- α-cristobalite SiO₂(101) slab with single (Q3) silanols at a coverage of 4.9 nm⁻², C atom (in C3H9OSi; bonded to 3 H and Si; one of 2 alike) of the adsorbed product of the step O-SiMe3* + H2O2 → O-SiMe2(OMe)* + H2O (earlier: SiMe3(NMe2) binds at O-H and loses NMe2 as HNMe2), coverage 0.61 per nm²: r²SCAN on r²SCAN+rVV10 geometries (remark: the product may have lower forms) Bader charge on C in the ground state -0.78 e, Q_Bader of C (final state, incl. core-hole charge) -1.43 e, change in adsorbate Bader electron population from the ground state to the core-hole state (overestimates electron transfer) 0.07, spread of the C 1s initial-state shifts across like atoms (highest minus lowest) 0.13 eV
- hydroxyl-terminated monoclinic HfO₂(1̄11) with 2.3 terminal and 2.3 bridged OH per nm², band of the bend of OH bonded to two Hf (the lower in wavenumber of 2 such; 2 modes per cell) at the reacting site before the step O-H* + Hf(OMe)4 → O-Hf(OMe)3* + MeOH, 1.3 nm² cell: rev-vdW-DF2 (remark: such values missed their lab check in r2SCAN+rVV10) intensity-weighted mean harmonic frequency 939 cm^-1
- polar orthorhombic (Pca21) ZrO2 with Al on 3.12% of the cation sites and Ta on 3.12% of the cation sites, stress-free, one quasi-random Zr30AlTaO64 cell, uniform polarization reversal with the polar and spacer layers swapping roles: r²SCAN+rVV10 (remark: the band's highest image may be no saddle; another path to the same state is lower) volume per cation site (TS) 36.08 Å³, calculated band gap E_g (at the transition state) 4.63 eV
- Σ29 (423)[11-2] symmetric tilt grain boundary in CsCl-type RhAl: r²SCAN + Landauer transport (remark: this method missed its lab check on pure metals' clean boundaries; may not be converged) ASR (area-specific resistance) 2.98 fΩ m², R̄ 55.7 %, Landauer conductance divided by cross-sectional area 0.1871 ×10¹⁵ S/m²
- nitrogen substituting for oxygen in amorphous indium gallium oxide with In:Ga = 3:1, Fermi level at the conduction band minimum, against ½N2 and ½O2: HISS (remark: a learned potential made the glass; not checked against measurements, and a related check on crystals missed) σ(E_f) over sites, q = +1 0.45 eV, σ(E_f) over sites, q = -1 0.36 eV
- amorphous oxide with a metal composition of In:Ga:Zn = 2:1:3, In atom (with a share of the trapped electrons; neighbours O at 2.16, 2.23, 2.27, 2.31 and 2.44 Å; nearest metal Zn at 2.71 Å; 1.89 Å from the defect) at an O vacancy (charge 0; the missing O was bonded to 2 In and 1 Zn; nearest metals Zn at 1.7 Å, In at 1.9 Å, In at 2.1 Å, In at 3.3 Å and Zn at 3.5 Å): LAK on r²SCAN geometries (remark: such values missed their lab check, which had only other elements; a learned potential made the glass; it may ionize in a larger cell) C_Q (e²qQ/h) of ¹¹⁵In 235 MHz, EFG tensor asymmetry 0.82
- (CH₃)₃CN adsorbed on the N-precovered (7.3 nm⁻²), Si-terminated (112) surface of tetragonal MoSi₂, 1.24 nm² cell: r²SCAN+rVV10//rev-vdW-DF2 (remark: the same calculation in rev-vdW-DF2 missed its lab check on clean surfaces; the surface itself rearranges; an adsorbed state may be short-lived; the layer has a lower arrangement that the search missed; may include a further rebuilding of the surface) E_form (ref. CH₄(g), NH₃(g), H₂(g)) 2.60 eV, adsorption energy difference from the bare surface (positive if weaker) 0.54 eV
- gas-phase dissociative ionization e⁻ + Mn(EtCp) → Mn⁺ + EtCp + 2 e⁻: ωB97M-V//ωB97X-D3(BJ) (remark: not checked against measurements) thermochemical reaction threshold ΔE(0 K) 9.65 eV
- complexation of aqueous [Ti(OH)₄(H₂O)₂] by HF to form [TiF(OH)₃(H₂O)₂] with loss of H₂O: r²SCAN-D4/SMD//B3LYP-D4 with no outer waters (remark: not checked against measurements, and ωB97M-V/SMD's mean absolute error on binding constants is 8.1 log units) log K at 25 °C 11.8
- gaseous FeF2, name: iron difluoride: binary-encounter-Bethe (BEB) theory on Hartree-Fock orbitals with an ωB97M-V threshold (remark: not checked against measurements; Hartree-Fock's electronic state may differ from DFT's) total electron-impact ionization cross section at the peak 4.94 Å², position of the maximum in the electron ionisation cross-section 125 eV
- an isolated pair of neutral Co and Tc atoms, lowest electronic state found, spin-unrestricted: scalar-relativistic MP2 (remark: less sure, as one determinant describes the pair poorly; unlike r2SCAN's) twice the total spin projection (2S_z) at 1.2 Å 2, twice the total spin projection (2S_z) at 1.5 Å 2, twice the total spin projection (2S_z) at 1.8 Å 2, twice the total spin projection (2S_z) at 2 Å 4
- the gas-phase ion-pair formation e⁻ + MoF5 → MoF4⁺ + F⁻ + e⁻: ωB97M-V//ωB97X-D3(BJ) (remark: not checked against measurements) thermochemical reaction threshold ΔE(0 K) 10.18 eV
- HCOOH* dissociation to CHOH* and O* on the PhEt-covered Mo(110) surface (1.7 PhEt/nm²), 1.75 nm² cell, PhEt: ethylbenzene: rev-vdW-DF2 (remark: this method missed its lab check on clean surfaces' barriers; the search may have missed a lower arrangement of the layer; the clean surface's cell may differ in width) change in apparent activation energy relative to the clean surface, both measured from the gas phase 0.14 eV
- the gas-phase abstraction Ni(tmeda)Cl2 + CH3 → Ni(tmeda)Cl + CH3Cl, tmeda: tetramethylethylenediamine: PBE0-D3(BJ)//ωB97X-D3(BJ) (remark: the same calculation in ωB97M-V missed its lab check on activation energies; spin-contaminated; a far lower saddle may exist) H(TS) − H(separated reactants) at 298 K on the doublet (S = 1/2) surface 61.4 kJ/mol
- beta-Si₃N₄, substitutional C on the N site (C_N), on the N site with 3 Si neighbours at a mean 1.73 Å, net spin 0 μB at charge +1 and 1 μB at charge 0: HISS (remark: one vibration describes it poorly; such values missed their lab check) electron–phonon coupling strength (Huang–Rhys factor) in charge state +1, from the geometry of charge state 0 17, effective phonon frequency ħΩ for charge state +1 in the +1/0 configuration coordinate diagram 74 meV, electron–phonon coupling strength (Huang–Rhys factor) in charge state 0, from the geometry of charge state +1 80, effective phonon frequency ħΩ for charge state 0 in the +1/0 configuration coordinate diagram 48 meV, emission linewidth at 0 K for electron capture by the +1 charge state 0.85 eV
- the reaction CH3CC* + O* → CH2CC* + OH* on Ru(0001): r²SCAN+rVV10//rev-vdW-DF2 (remark: not checked against measurements) energy change of the surface reaction, each species adsorbed on its own 0.89 eV